First-principles data

1. alpha-aluminum oxide [R-3c, No. 167], La_Al-C_O pair, charge -1, spin 1/2, about C1 symmetry, nucleus: O with 3 Al at 1.80 to 1.93 Å and 1 La at 2.19 Å, 4.26 Å from the atom with the most spin: DD-PBE0 on HSE06 geometries ¹⁷O isotropic hyperfine coupling constant -7.97 MHz, anisotropic ¹⁷O hyperfine coupling constant b (A∥ = a + 2b) -2.39 MHz, oxygen-17 quadrupole coupling constant (QCC) 3.66 MHz, net spin within the atom's Voronoi cell 0.013 electrons
2. monoclinic zirconium dioxide [P21/c, No. 14], Cr_Zr, charge 0, spin 1, about C1 symmetry, nucleus: O with 1 Cr at 1.88 Å and 2 Zr at 2.08 Å, 1.88 Å from the atom with the most spin: PBEsol on HSE06 geometries ¹⁷O isotropic hyperfine coupling constant 1.00 MHz, anisotropic ¹⁷O hyperfine coupling constant b (A∥ = a + 2b) 3.60 MHz, oxygen-17 quadrupole coupling constant (QCC) -3.12 MHz, net spin within the atom's Voronoi cell 0.034 electrons
3. cubic yttria [Ia-3, No. 206], Va_O-Ca_Y pair, charge 0, spin 1/2, on the Y site with 6 O at a mean 2.28 Å, about C1 symmetry, nucleus: O with 4 Y at 2.23 to 2.30 Å, 2.23 Å from the atom with the most spin: HSE06 ¹⁷O isotropic hyperfine coupling constant -8.08 MHz, anisotropic ¹⁷O hyperfine coupling constant b (A∥ = a + 2b) -1.63 MHz, oxygen-17 quadrupole coupling constant (QCC) -0.80 MHz, electric field gradient asymmetry parameter 0.60, net spin within the atom's Voronoi cell 0.010 electrons, net s-electron spin within the atom's projector augmented-wave sphere 0.001 electrons
4. monoclinic gallium(III) oxide, Nb_Ga, charge +1, spin 1/2, on the Ga site with 6 O at a mean 2.00 Å, about Cs symmetry, nucleus: O with 2 Ga at 1.88 Å and 1 Nb at 1.97 Å, 1.97 Å from the atom with the most spin: r2SCAN on HSE06 geometries (remark: in a test radical the isotropic part was over 25% off the all-electron value) ¹⁷O isotropic hyperfine coupling constant 2.97 MHz, anisotropic ¹⁷O hyperfine coupling constant b (A∥ = a + 2b) 1.12 MHz
5. magnesium oxide (MgO) [Fm-3m, No. 225], N_O-Li_Mg pair, charge 0, spin 1, about C2v symmetry, nucleus: O with 6 Mg at 2.09 to 2.13 Å, 2.96 Å from the atom with the most spin, mean of 4 alike: HSE06 ¹⁷O isotropic hyperfine coupling constant -2.32 MHz, anisotropic ¹⁷O hyperfine coupling constant b (A∥ = a + 2b) -2.82 MHz, net spin within the atom's Voronoi cell 0.028 electrons, net s-electron spin within the atom's projector augmented-wave sphere 0.001 electrons, l = 1 component of the spin population in the atom's PAW sphere 0.025 electrons
6. monoclinic hafnia, La_Hf-C_O pair, charge -2, spin 1/2, on the O site with 4 Hf at a mean 2.20 Å, about C1 symmetry, nucleus: O with 2 Hf at 1.97 to 2.05 Å and 1 La at 2.27 Å, 4.43 Å from the atom with the most spin: PBEsol on HSE06 geometries ¹⁷O isotropic hyperfine coupling constant -10.2 MHz, anisotropic ¹⁷O hyperfine coupling constant b (A∥ = a + 2b) -2.82 MHz, oxygen-17 quadrupole coupling constant (QCC) 1.44 MHz, net spin within the atom's Voronoi cell 0.018 electrons
7. ordered Hf0.5Zr0.5O2 [Pc, No. 7], Co_Hf, polar orthorhombic phase, Hf and Zr in alternate (001) planes, charge -3, spin 1, about C1 symmetry, nucleus: O with 1 Zr at 2.01 Å, 1 Hf at 2.04 Å and 1 Co at 2.07 Å, 2.07 Å from the atom with the most spin: DD-PBE0 on HSE06 geometries ¹⁷O isotropic hyperfine coupling constant -11.5 MHz, anisotropic ¹⁷O hyperfine coupling constant b (A∥ = a + 2b) -1.56 MHz, oxygen-17 quadrupole coupling constant (QCC) -1.69 MHz, net spin within the atom's Voronoi cell 0.011 electrons
8. α-quartz silica [P3221, No. 154], O_i-S_O pair, charge +1, spin 1/2, about C1 symmetry, nucleus: O with 2 Si at 1.59 to 1.63 Å, 2.93 Å from the atom with the most spin: r2SCAN on HSE06 geometries (remark: in a test radical the isotropic part was over 25% off the all-electron value) ¹⁷O isotropic hyperfine coupling constant -2.70 MHz, anisotropic ¹⁷O hyperfine coupling constant b (A∥ = a + 2b) -3.04 MHz
9. tetragonal SrTiO3 [I4/mcm], Ag on Ti's site, charge -1, spin 1, about C1 symmetry, nucleus: O with 1 Ti at 1.84 Å, 1 Ag at 2.09 Å and 3 Sr at 2.57 to 2.77 Å, 2.09 Å from the atom with the most spin, mean of 3 alike: r2SCAN on HSE06 geometries (remark: some of the distortion may be the host's own; in a test radical the isotropic part was over 25% off the all-electron value) ¹⁷O isotropic hyperfine coupling constant -40.2 MHz, anisotropic ¹⁷O hyperfine coupling constant b (A∥ = a + 2b) -12.5 MHz
10. rutile GeO2 [P42/mnm], Cu on Ge's site, charge -2, spin 1/2, about C2h symmetry, nucleus: O with 2 Ge at 1.80 to 1.81 Å and 1 Cu at 2.00 Å, 2.0 Å from the atom with the most spin, mean of 2 alike: DD-PBE0 on HSE06 geometries ¹⁷O isotropic hyperfine coupling constant -30.3 MHz, anisotropic ¹⁷O hyperfine coupling constant b (A∥ = a + 2b) -6.58 MHz, net spin within the atom's Voronoi cell 0.032 electrons
11. hafnon (hafnium silicate), Si_Hf-La_Hf pair, charge -2, spin 1/2, about C1 symmetry, nucleus: O with 1 Si at 1.60 Å and 1 Hf at 2.10 Å, 2.6 Å from the atom with the most spin: PBEsol on HSE06 geometries ¹⁷O isotropic hyperfine coupling constant -56.1 MHz, anisotropic ¹⁷O hyperfine coupling constant b (A∥ = a + 2b) -4.78 MHz, oxygen-17 quadrupole coupling constant (QCC) -2.40 MHz, net spin within the atom's Voronoi cell 0.048 electrons